Calculated properties

- elementary step CH₃CH₂OH* → CH₃CHOH* + H* on CO-covered Ru(0001) with 9.8 preadsorbed CO per nm², supercell area of 1.02 nm²: harmonic transition-state theory on rev-vdW-DF2 (remark: this method missed its lab check on clean surfaces' barriers; the barrier may be too high, as the path starts above the reactants' lowest state) 200 °C forward rate constant, log10(k/s⁻¹) 0.0, 300 °C forward rate constant, log10(k/s⁻¹) 2.2, 400 °C forward rate constant, log10(k/s⁻¹) 3.8
- ferroelectric orthorhombic HfO₂, lanthanum–vacancy complex (La_Hf–Va_O), lowest-energy structure taken separately for each charge: DD-r²SCAN (remark: not checked against measurements) lowest principal value of the elastic dipole tensor for q = +1, E_F = E_VBM (positive = expansive) 8.1 eV, elastic dipole tensor, middle principal component, q = +1, E_F at VBM, positive if the defect expands the lattice 13.0 eV, largest principal value of the elastic dipole tensor in charge state +1 with the Fermi level at the VBM (positive for lattice expansion) 14.6 eV
- Si2Cl6 adsorbed on Co/Si-terminated CoSi(100) precovered with 1.3 iPr-amd per nm², 1.56 nm² cell, iPr-amd: N,N'-diisopropylacetamidinate: r²SCAN+rVV10//rev-vdW-DF2 (remark: the same calculation in rev-vdW-DF2 missed its lab check on clean surfaces; an adsorbed state may be short-lived; the slab's lower magnetic state isn't used; the clean surface's cell may differ in width) change in E_ads with respect to the pristine surface (positive = less strongly bound) 0.34 eV
- α-cristobalite SiO₂(101) with 4.9 Q³ silanols/nm², C atom (in C2H6Ga; bonded to 3 H and C) of the adsorbed product of the step O-GaEt2* → O-GaHEt* + CH2=CH2 (earlier: GaEt3 binds at O-H and loses Et as C2H6), adsorbed at an areal density of 0.61/nm²: PBEsol ΔSCF on r²SCAN+rVV10 geometries (remark: its lab check passed, but had no case like this; the product may have lower forms) C 1s binding energy (referenced to the vacuum level of the adsorbate-free surface, calibrated to one measured line) 289.90 eV
- In(OH)₂F + H₂O → In(OH)₃ + HF (gas-phase protonolysis): ωB97M-V//ωB97X-D3(BJ) H(products) − H(reactants) at 298 K 30.9 kJ mol⁻¹, molar Gibbs energy change on reaction at 100 °C and a pressure of 1 bar 35.2 kJ mol⁻¹, molar Gibbs energy change on reaction at 200 °C and a pressure of 1 bar 36.1 kJ mol⁻¹, molar Gibbs energy change on reaction at 300 °C and a pressure of 1 bar 36.9 kJ mol⁻¹, molar Gibbs energy change on reaction at 400 °C and a pressure of 1 bar 37.6 kJ mol⁻¹
- bare Al(111), ordered monolayer of the alkyne C10H18 (R-C≡CH → RCC* + ½ H2, R = octyl), 4.84 molecules per nm², 1 per cell: rev-vdW-DF2 (remark: not checked against measurements) work function of the bare surface 4.30 eV
- aqueous HO₂⁻ oxidation of Si–H in SiH(NH₂)₂-H, a hydrogen-rich nitride or polysilazane cluster model, stepwise oxidative pathway, 1 M etchant, 3 added explicit waters: ωB97M-V/SMD//B3LYP-D4 (remark: this method missed its lab check; the change with temperature is unreliable; probably overstates the barrier, as another protonated group would leave first; probably too high, as this functional overestimates saddles with a long O-O bond) effective activation Gibbs energy at 80 °C (maximum rise above the lowest preceding minimum, reactants included) 73.3 kJ mol⁻¹, log10(k_Eyring/s⁻¹) per bond at 80 °C with 1 mol/L etchant 2.0
- amorphous Ta₂O₅ with a surface OH concentration of 4.7 × 10¹⁴ cm⁻², etch step *Ta + *OH + HF(g) + NH3(g) → *Ta-F + H2O(g) + NH3(g) (HF turning OH into H2O, with NH3 as the proton's relay), at a site with one Ta that starts bonded to O at 1.88, O at 1.89, O at 1.90, O at 1.91 and O at 2.05 Å, 1.27 nm² cell: HSE06-D3(BJ)//r²SCAN+rVV10 (remark: not checked against measurements; a better way to the gas may need less; a higher saddle may lie on the way; one patch of a glass that a learned potential made; the saddle covers only a later part of the step; the surface is metastable, as it has a lower form) effective activation energy E_a,eff (largest rise from any state to any subsequent state, desorption included) 1.47 eV
- indium zinc oxide (amorphous, 5 In per 1 Zn), In atom (bonded to 6 O at 2.16 to 2.24 Å), pristine, quenched model 7: DFT (r2SCAN) (remark: such values missed their lab check, which had only other elements; a learned potential made the glass) ¹¹⁵In quadrupole coupling C_Q (eQV_zz/h) -131 MHz, asymmetry η_Q of the quadrupole coupling tensor 0.58
- the transition state of the gas-phase abstraction Al(C2H5)3 + O → Al(CH3CH)(C2H5)2 + OH, triplet path: ωB97X-D3(BJ) imaginary frequency magnitude 1604 cm-1, Al–O distance for the extra bond between the two reactants 1.77 Å, Al–O Mayer BO (additional inter-reactant bond) 0.99, Hirshfeld fragment charge (first reactant) 0.35 e, fragment spin population of reactant 1 1.40
- cubic BAs in F4̄3m, arsenic–silicon complex (As_B–Si_B), lowest-energy structure taken separately for each charge: DD-r²SCAN (remark: not checked against measurements) relaxation volume in charge state -1 with the Fermi level at the valence band maximum 30.4 Å³, relaxation volume in charge state -1 with the Fermi level at the conduction band minimum 31.5 Å³, biaxial strain coefficient of the defect formation energy ((001) plane, tensile positive), lowest value over all orientations, charge state -1, Fermi energy at the valence-band edge -461 meV/%, largest (most positive) strain derivative of the formation energy among defect orientations, (001) biaxial tension, charge state -1, Fermi level at the valence band maximum -348 meV/%, dE_f/dε for uniaxial stress ∥ [110] (ε > 0 in tension, q = -1, E_F = E_VBM, min. over orientations) -229 meV/%, max. dE_f/dε over orientations (uniaxial stress ∥ [110], tensile ε > 0, q = -1, E_F = E_VBM) -159 meV/%
- θ-Al₂O₃, gallium–silicon complex (Ga_Al–Si_Al), lowest-energy structure taken separately for each charge: DFT (r2SCAN) (remark: not checked against measurements) (+/−) CTL above the VBM 4.94 eV, pressure coefficient of the energy separation from the VBM up to the (+1/-1) level 19 meV/GPa, rate of change with pressure of E_C − E_T for the (+1/-1) level 26 meV/GPa
- Al(C₂H₅)₃* + CuI* → Al(C₂H₅)₃I* + Cu* over Al/Cu-terminated η2-CuAl(001), axes labelled so that b < c < a: harmonic transition-state theory on rev-vdW-DF2 (remark: this method missed its lab check on barriers; only an estimate, as no saddle converged) log10 k_fwd (s⁻¹ per site, unit coverages) at 200 °C 6.1, log10 k_fwd (s⁻¹ per site, unit coverages) at 300 °C 7.3, log10 k_fwd (s⁻¹ per site, unit coverages) at 400 °C 8.1, 300 °C reverse rate constant per site at unit coverages, log10(k/s⁻¹) 13.0
- MoSi2 in I4/mmm, P migration by the interstitial mechanism, on the way P takes a site of Si and pushes that atom out: RPBE on rescaled r²SCAN geometries (remark: not checked against measurements) E_m (3D diffusion, without ZPE) 1.41 eV, E_m for 3D diffusion (incl. r2SCAN ZPE) 1.39 eV
- ZrHfO₄ in Pc, substitutional manganese impurity at the hafnium site (Mn_Hf), polar orthorhombic phase, Hf and Zr in alternate (001) planes, charge -1, spin 2, about C1 symmetry, nucleus: O with 1 Mn at 1.97 Å, 1 Hf at 2.07 Å and 1 Zr at 2.20 Å, 1.97 Å from the atom with the most spin: PBEsol on HSE06 geometries (remark: the sign means little, as η is near 1) e²qQ/h for ¹⁷O -3.11 MHz
- additional rhodium atom in the amorphous MgSiO₃ matrix, charge state q = +3, electron chemical potential at midgap, average over the cells' most stable sites: DFT (r2SCAN) (remark: not checked against measurements; a learned potential made the glass) incorporation energy with respect to bulk Rh 5.19 eV, formation energy with μ_Rh set to the energy of an isolated Rh atom -0.22 eV